Computed values

Al2MgTe4 (#125) by GGA-PBEsol (remark: doubtful: the cell is unstable against strain in DFT) => elastic stiffness c11 -91.63 GPa, elastic stiffness c12 164.7 GPa, elastic stiffness c13 16.65 GPa, elastic stiffness c33 92.78 GPa, elastic stiffness c44 3.85 GPa
NiSb2 (nickel diantimonide) (#225) by SevenNet-l3i5 (machine-learned potential) => elastic stiffness c11 116.6 GPa, elastic stiffness c12 60.21 GPa, elastic stiffness c44 -12.27 GPa
TiPdZnAl (F-43m) by SevenNet-l3i5 (machine-learned potential) => elastic stiffness c11 112.0 GPa, elastic stiffness c12 117.0 GPa, elastic stiffness c44 49.64 GPa
CdNaTeI (#160) by PET-OMAD-S (machine-learned potential) (remark: doubtful: the cell is unstable against strain in DFT) => elastic stiffness c11 13.82 GPa, elastic stiffness c12 46.06 GPa, elastic stiffness c13 13.24 GPa, elastic stiffness c33 32.90 GPa, elastic stiffness c44 -5.45 GPa
AlNa2H5 (#123) by SevenNet-0 (machine-learned potential) => elastic stiffness c11 44.29 GPa, elastic stiffness c12 1.89 GPa, elastic stiffness c13 8.74 GPa, elastic stiffness c33 80.92 GPa, elastic stiffness c44 -3.80 GPa
In3NaP2Te2 (#115) by PET-OMAD-S (machine-learned potential) (remark: doubtful: the cell is unstable against strain in DFT) => elastic stiffness c11 67.05 GPa, elastic stiffness c12 15.46 GPa, elastic stiffness c13 28.46 GPa, elastic stiffness c33 55.69 GPa, elastic stiffness c44 -7.55 GPa
AgScIrPt (F-43m) by PET-MAD-S 1.6 (machine-learned potential) (remark: doubtful: the cell is unstable against strain in DFT) => elastic stiffness c11 133.2 GPa, elastic stiffness c12 174.4 GPa, elastic stiffness c44 94.51 GPa
ZnLiPt (#107) by PET-OMat-S (machine-learned potential) (remark: doubtful: the cell is unstable against strain in DFT) => elastic stiffness c11 22.00 GPa, elastic stiffness c12 136.8 GPa, elastic stiffness c13 84.94 GPa, elastic stiffness c33 139.2 GPa, elastic stiffness c44 56.46 GPa
RhKS2 (#166) by PET-OMat-S (machine-learned potential) => elastic stiffness c11 81.24 GPa, elastic stiffness c12 31.31 GPa, elastic stiffness c13 26.22 GPa, elastic stiffness c33 128.0 GPa, elastic stiffness c44 -23.03 GPa
ScZnCoGa (F-43m) by SevenNet-0 (machine-learned potential) => elastic stiffness c11 90.88 GPa, elastic stiffness c12 101.3 GPa, elastic stiffness c44 14.46 GPa
HfHgTe2 (P3m1) by PET-OMat-S (machine-learned potential) => elastic stiffness c11 38.29 GPa, elastic stiffness c12 6.60 GPa, elastic stiffness c13 2.46 GPa, elastic stiffness c33 6.60 GPa, elastic stiffness c44 -1.12 GPa
SnCaP2 (#122) by GGA-PBEsol (remark: doubtful: the cell is unstable against strain in DFT) => elastic stiffness c11 116.5 GPa, elastic stiffness c12 48.29 GPa, elastic stiffness c13 34.71 GPa, elastic stiffness c33 28.38 GPa, elastic stiffness c44 14.76 GPa
Sr2MgSb2 (#164) by PET-OMAD-S (machine-learned potential) (remark: doubtful: the cell is unstable against strain in DFT) => elastic stiffness c11 37.89 GPa, elastic stiffness c12 40.81 GPa, elastic stiffness c13 17.18 GPa, elastic stiffness c33 62.07 GPa, elastic stiffness c44 15.92 GPa
YLiOSe (#160) by GGA-PBEsol (remark: doubtful: the cell is unstable against strain in DFT) => elastic stiffness c11 132.5 GPa, elastic stiffness c12 62.21 GPa, elastic stiffness c13 24.49 GPa, elastic stiffness c33 43.32 GPa, elastic stiffness c44 7.79 GPa
CaAl2S4 (calcium thioaluminate) (#111) by GGA-PBEsol => elastic stiffness c11 55.32 GPa, elastic stiffness c12 50.95 GPa, elastic stiffness c13 26.48 GPa, elastic stiffness c33 70.83 GPa, elastic stiffness c44 -3.99 GPa
Ge2N2O (#139) by GGA-PBEsol (remark: doubtful: the cell is unstable against strain in DFT) => elastic stiffness c11 182.0 GPa, elastic stiffness c12 250.6 GPa, elastic stiffness c13 65.14 GPa, elastic stiffness c33 368.3 GPa, elastic stiffness c44 44.30 GPa
HfSi5C4Ge2 (#156) by PET-MAD-S 1.6 (machine-learned potential) => elastic stiffness c11 186.7 GPa, elastic stiffness c12 86.07 GPa, elastic stiffness c13 83.82 GPa, elastic stiffness c33 317.6 GPa, elastic stiffness c44 -112.4 GPa
GaAgBa2 (#160) by SevenNet-l3i5 (machine-learned potential) => elastic stiffness c11 34.14 GPa, elastic stiffness c12 26.64 GPa, elastic stiffness c13 1.24 GPa, elastic stiffness c33 0.63 GPa, elastic stiffness c44 -0.03 GPa
NaHSe (sodium hydrogen selenide) (#107) by vdW-DF2 => elastic stiffness c11 47.33 GPa, elastic stiffness c12 17.48 GPa, elastic stiffness c13 2.84 GPa, elastic stiffness c33 15.24 GPa, elastic stiffness c44 -38.29 GPa
Al2InGa (P4/mmm) by SevenNet-l3i5 (machine-learned potential) => elastic stiffness c11 53.79 GPa, elastic stiffness c12 58.08 GPa, elastic stiffness c13 46.38 GPa, elastic stiffness c33 60.57 GPa, elastic stiffness c44 -11.01 GPa
Bi2SnCdK2 (#156) by HISS => elastic stiffness c11 43.44 GPa, elastic stiffness c12 19.59 GPa, elastic stiffness c13 7.32 GPa, elastic stiffness c33 25.62 GPa, elastic stiffness c44 0.15 GPa
CuTa (#187) by EAM (force field) => elastic stiffness c11 75.32 GPa, elastic stiffness c12 251.8 GPa, elastic stiffness c13 53.73 GPa, elastic stiffness c33 243.6 GPa, elastic stiffness c44 27.79 GPa
Ag2SrTe2 (#164) by optB88-vdW (remark: doubtful: the cell is unstable against strain in DFT) => elastic stiffness c11 62.32 GPa, elastic stiffness c12 41.35 GPa, elastic stiffness c13 33.37 GPa, elastic stiffness c33 65.79 GPa, elastic stiffness c44 -8.53 GPa
CuInMg (#129) by PET-MAD-S 1.6 (machine-learned potential) (remark: doubtful: the cell is unstable against strain in DFT) => elastic stiffness c11 84.54 GPa, elastic stiffness c12 47.87 GPa, elastic stiffness c13 42.01 GPa, elastic stiffness c33 80.56 GPa, elastic stiffness c44 -33.94 GPa